Calculated properties

formula; symmetry; method; remark; result
Ti₃RhAl₂N; Fd3̄m; DFT-r2SCAN; -; "dNN(Ti–N) 2.13 Å; dNN(Rh–Al) 2.49 Å"
MoNi₆Zn; Pmm2; DFT-r2SCAN; -; "interband part of Im ε(ω) at a photon energy of 3 eV 16; interband part of Im ε(ω) at a photon energy of 5 eV 6.6"
C10H15LiO2S; P-1; DFT-r2SCAN; -; bandgap (r2SCAN, SOC not included) 4.22 eV
K₂Nb₃O₅Cl₇; C2/c; DFT-r2SCAN; -; "average Bader charge of K 0.90 e; average Bader charge of Nb 2.75 e; average Bader charge of O -1.10 e; average Bader charge of Cl -0.65 e"
La₂CoNi₂; Immm; DFT-r2SCAN; -; "Vzz(La) 9.34 ×10²¹ V/m²; La-site field-gradient asymmetry parameter 0.60; magnitude of e²qQ/h at the La site 46.5 MHz; highest La NQR frequency 9.59 MHz; Vzz(Co) -1.51 ×10²¹ V/m²; Co-site field-gradient asymmetry parameter 0.44"
tetragonal double perovskite Ba₂HoTaO₆; -; r²SCAN shifted to the HSE06 gap; -; "refractive index at 589 nm (E ⊥ c) 2.05; refractive index n in the crystallographic c direction at λ = 589 nm 2.06"
Mg₂Pd₃Zn₂; Cmmm; DFT-r2SCAN; -; electronic density of states at the Fermi level N(EF) 0.28 per eV per atom
LaRu₂CP; Cmcm; DFT-r2SCAN; -; "optical absorption per unit volume of a small spherical particle in water between 400 and 700 nm 13 μm²/μm³; optical absorption per unit volume of a small spherical particle in water between 700 and 1350 nm 5.5 μm²/μm³"
BiAlGeO5; C2/c; DFT-r2SCAN; -; "Vzz(Bi) -61.4 ×10²¹ V/m²; Bi-site field-gradient asymmetry parameter 0.47; magnitude of e²qQ/h at the Bi site 627 MHz; highest Bi NQR frequency 103 MHz; Vzz(Al) -3.67 ×10²¹ V/m²; Al-site field-gradient asymmetry parameter 0.37"
HfTi₃C₂As₂; P3m1; DFT-r2SCAN; -; "elastic stiffness constant C11 240 GPa; elastic stiffness constant C12 129 GPa; elastic stiffness constant C13 141 GPa; elastic stiffness constant C33 308 GPa; elastic stiffness constant C44 154 GPa; elastic stiffness constant C14 -6.4 GPa"
AgAu₅In₂; Pbam; DFT-r2SCAN; -; density of states at the Fermi level with spin-orbit coupling 0.30 per eV per atom
Cu₅GaGe; Cmcm; DFT-r2SCAN; -; "interband part of Im ε(ω) at a photon energy of 3 eV 13; interband part of Im ε(ω) at a photon energy of 5 eV 7.0"
CuZn2GaTe4; I-42m; r²SCAN+rVV10 shifted to the HSE06 gap; -; "long-wavelength refractive index 2.93; optical permittivity ε_opt 8.58; refractive index at a wavelength of 589 nm 3.43; long-wavelength birefringence 0.029; birefringence at a wavelength of 589 nm 0.086; photon energy at which the direct absorption coefficient reaches 1 μm⁻¹ 1.82 eV"
C₃₂H₃₆FeN₄; P1̄; r²SCAN+rVV10; -; "density of states effective mass for electrons 3.9 m_e; 300 K effective density of conduction-band states NC 1.9e+20 cm^-3; energy separation to the next conduction band of the same spin 0.91 eV; energy separation to the opposite-spin conduction band minimum 0.00 eV; hole effective mass mh* 49 m_e; effective hole mass for density of states calculations 11 m_e"
La₃Ni₇Ga₂; R3̄m; DFT-r2SCAN; metallic, and in good metals electrons carry most of the heat; "ratio of bulk modulus to shear modulus 2.68; longitudinal wave velocity 4.48 km s⁻¹; transverse elastic wave velocity vt 2.23 km s⁻¹; mean sound velocity vm 2.51 km s⁻¹; ΘD 296 K; minimum lattice thermal conductivity 0.79 W m⁻¹ K⁻¹"
NaPb₂IO₆; P2₁/c; DFT-r2SCAN; -; theoretical minimum vertical band gap in the presence of SOC 3.36 eV
Ba₄PdTi₂O₁₀; Cmce; DFT-r2SCAN; -; effective mass of electrons 2.80 m_e
Sc₈Ge₃Se₄S; R3̄m; DFT-r2SCAN; -; V/N 20.4 Å3/atom
Ge(NH3)2F4; P21/c; r²SCAN+rVV10; -; "ΔE_hull 0.0 meV atom⁻¹; crystal binding energy relative to isolated atoms 3.81 eV atom⁻¹; crystal density 2.60 g/cm3"
Mg₃IrBi; Pmma; DFT-r2SCAN; -; electronic density of states at the Fermi level N(EF) 0.28 per eV per atom
SrCa2PN; P4/mmm; DFT-r2SCAN; -; V/N 22.5 Å3/atom
YRuRh; Imma; DFT-r2SCAN; -; "Vzz(Rh) -6.53 ×10²¹ V/m²; Rh-site field-gradient asymmetry parameter 0.13"
Zr₆InSn; P6̄m2; DFT-r2SCAN; -; theoretical energy gap including spin-orbit interaction 0.00 eV
BaAuInSn₂; I4mm; DFT-r2SCAN; -; "interband part of Im ε(ω) at a photon energy of 0.5 eV 32; interband part of Im ε(ω) at a photon energy of 0.75 eV 33; interband part of Im ε(ω) at a photon energy of 1 eV 24; interband part of Im ε(ω) at a photon energy of 1.25 eV 18; interband part of Im ε(ω) at a photon energy of 1.5 eV 18; interband part of Im ε(ω) at a photon energy of 2 eV 17"
MgGa₆Sn; P4/mmm; DFT-r2SCAN; -; "CIELAB lightness L* 96; CIELAB a* 0.00; b* value 0.00; chroma C* 0.00"
KLu(SeO₄)₂; R3̄; DFT-r2SCAN; -; "hole effective mass in the ab plane 10 m_e; hole effective mass along [001] 7.6 m_e"
KGdPdO3; C2/m; DFT-r2SCAN; -; maximum spin moment within an atomic sphere 6.85 μ_B
AmI₂·2H₂O; C2/c; DFT-r2SCAN; -; "average Bader volume of Am 23.8 Å³; average Bader volume of O 16.3 Å³; average Bader volume of H 2.5 Å³; average Bader volume of I 46.5 Å³"
CaPt₂Ge₂; C2/m; DFT-r2SCAN; -; "Vzz(Ca) -3.00 ×10²¹ V/m²; Ca-site field-gradient asymmetry parameter 0.52; magnitude of e²qQ/h at the Ca site 2.96 MHz; highest Ca NQR frequency 0.616 MHz; Vzz(Ge) 9.01 ×10²¹ V/m²; Ge-site field-gradient asymmetry parameter 0.15"
RbBaUBr₆; P3̄1c; r²SCAN+U; -; "average Bader charge of Rb 0.88 e; average Bader charge of Ba 1.58 e; average Bader charge of U 2.03 e; average Bader charge of Br -0.75 e"
Mg2In3Ga; Pmm2; DFT-r2SCAN; -; "real relative permittivity (n² − k²) at 633 nm -31; imaginary dielectric function ε2(633 nm) 16"
CaRh₆Bi₄; P6̄m2; DFT-r2SCAN; -; V/N 19.6 Å3/atom